DFT results

According to rev-vdW-DF2, Ga8Te5Se3 [Pm] has an enthalpy of formation of -0.40 eV atom⁻¹. According to EAM (force field), Ti5Mo3 [P4/mmm] has a frequency of the lowest Γ-point optical mode (negative values denote imaginary frequencies) of 88.39 cm^-1. According to r2SCAN, the (010) face of Mn2Fe2Co [Fmmm, #69] (t_film = 5.9 Å) (remark: doubtful) has an E_surf of 1.89 J m⁻². According to HSE06, a neutral aluminum monovacancy (V(Al)) (site 1 of 3) in NbRu5NiAl5 [I-4m2, #119] (24-atom simulation cell) has an electronic density of states near the Fermi level (within about 0.4 eV) of 0.434 states/eV per atom. According to r2SCAN+D3(BJ)-ATM, the (11-20) face of ordered Sc0.25In0.5Al0.25N [R3m, #160] (t_film = 4.7 Å) has a work function φ of 4.43 eV. According to HSE06, the (110) face of HfZrMoZn [P4mm, #99] (t_film = 7.1 Å) has a computed band-gap energy of 0.00 eV. At the r2SCAN+D4 level, neutral magnesium on the cadmium site (Mg(Cd)) (site 1 of 2) in ordered Mg0.5Cd0.5S [P3m1, #156] (32-atom supercell, referenced to the pure elements) (remark: doubtful: it includes the strain energy of another functional's geometry) shows a ΔEf of -1.77 eV. According to optB88-vdW, AuCuIn4 [P4/mmm, #123] has an electronic density of states near the Fermi level (within about 0.4 eV) of 0.354 states/eV per atom. According to HSE06, the (10-10) face of Y2ZrRh3 [P-3m1, #164] (t_film = 12.2 Å) has a computed band-gap energy of 0.00 eV. According to r2SCAN+SOC, I substituting for Te in Sc6CrTe2 [P-62m] (1 in 6) (remark: doubtful: it includes the strain energy of another functional's geometry) has a substitution energy E_sub of 1.47 eV. At the HISS level, Nb substituting for Cu in SrCuO2 [Cmcm] (1 in 8) shows an electronic density of states near the Fermi level (within about 0.4 eV) of 0.077 states/eV per atom. At the PET-OMat-S (machine-learned potential) level, neutral selenium on the iodine site (Se(I)) in Mo3Se3I [R-3, #148] (28-atom supercell, referenced to the pure elements) shows a ΔEf of 0.03 eV. At the optB88-vdW level, As substituting for Se (site 1 of 3) in TaSn3S4Se4 [Pm] (1 in 8) (remark: doubtful: it includes the strain energy of another functional's geometry) shows a substitution energy E_sub of 0.93 eV. According to r2SCAN, neutral tin on the platinum site (Sn(Pt)) (12-fold site) in Pt5AlSn [P4/mmm, #123] (28-atom simulation cell) has an electronic density of states near the Fermi level (within about 0.4 eV) of 0.246 states/eV per atom. According to MACE-MPA-0 (machine-learned potential), SrIrZnSn [R3m, #160] has an enthalpy of formation of -0.40 eV atom⁻¹. According to PBEsol, a neutral Ga vacancy (site 1 of 2) in ScGa3Al2N6 [P-4m2] (48-atom cell, from the pure elements) (remark: doubtful: the cell, or its vacuum, may be too small for this result) has a ΔEf of 6.51 eV.